First-principles data

| formula | case | method | remark | d_short(Ru-C) of the reacting pairs at the TS [Å] | longer of the two Ru-C distances involved in the reaction at the transition state [Å] | Ru–Ru distance at the reaction center in the transition-state structure [Å] |
|---|---|---|---|---|---|---|
| Ru (0001), bare | reaction Ru(tmm)(CO)3 → Ru(tmm)(CO)2* + CO* (Ru(tmm)(CO)3 = tricarbonyl(trimethylenemethane)ruthenium) at a full inhibitor layer of 1,2,4-triazole (bound by triazole → C2H3N3*; 3.8 per nm²), 1.57 nm² supercell | r2SCAN+rVV10 | an unconfirmed saddle; the inhibitors move aside, over an unknown barrier | 1.87 | 2.63 | 3.71 |